First-principles data

Formula & Symmetry & Theory & Incompressibility [GPa] & lab value \\
\hline
ordered AlP$_{0.75}$As$_{0.25}$ & I$\bar{4}$2m & rSCAN & 87 & - \\
SC16 AlAs & - & r2SCAN & 74 & AlAs (F-43m): bulk modulus = 78.1 GPa \\
Al2InGaO6 & P-3m1 & MACE-MPA-0+D3(BJ) (machine-learned potential) & 197 & - \\
fluorite CaF$_{2}$ & - & PBEsol & 87 & bulk modulus = 81 GPa (fluorite, isothermal, zero pressure) \\
Al5P4As & I-4 & GFN1-xTB (tight binding) & 70 & - \\
Ti$_{2}$TaSi$_{6}$ & C222 & MACE-MPA-0 (machine-learned potential) & 195 & - \\
PbCsBrCl$_{2}$ perovskite & P4/mmm & PBEsol & 24 & - \\
MgO & Fm$\bar{3}$m & WC & 145 & bulk modulus = 163 GPa (periclase) \\
face-centered cubic Pt & - & AM05 & 293 & bulk modulus = 278.3 GPa (298 K, isothermal) \\
pyrite-type CdSe2 & Pa-3 & PBEsol & 59 & - \\
V$_{2}$MgCaP$_{4}$ & P4/mmm & MACE-MPA-0 (machine-learned potential) & 70 & - \\
MoGeSi & I4mm & MACE-MPA-0 (machine-learned potential) & 189 & - \\
WZ InAs & - & PBEsol & 55 & InAs (F-43m): bulk modulus = 58 GPa (300 K) \\
wurtzite Si$_{0.5}$Ge$_{0.5}$ & - & PBE & 75 & - \\
fluorite-type Ga$_{2}$Au & - & r2SCAN & 87 & - \\
Al$_{5}$Nb & P$\bar{3}$m1 & r2SCAN & 103 & - \\
ordered Ge$_{0.25}$Si$_{0.75}$O$_{2}$ & P2/m & PET-MAD-S 1.6+D3(BJ) (machine-learned potential) & 284 & - \\
InSc$_{2}$N$_{3}$ & P4/mmm & r2SCAN & 203 & - \\
Co$_{4}$TiNb & F$\bar{4}$3m & SevenNet-0 (machine-learned potential) & 196 & - \\
diamond-cubic Ge & Fd$\bar{3}$m & LDA & 73 & bulk modulus = 76 GPa (isotropic aggregate from single-crystal elastic data) \\
Mo$_{3}$TiC$_{4}$ & C2/m & PET-OMAD-S (machine-learned potential) & 307 & - \\
B$_{2}$NP & R3m & PET-MAD-S 1.6 (machine-learned potential) & 224 & - \\
ZrSrC$_{4}$ & C2/m & SevenNet-0 (machine-learned potential) & 98 & - \\
NbHfC$_{2}$ & P4/mmm & LDA & 304 & - \\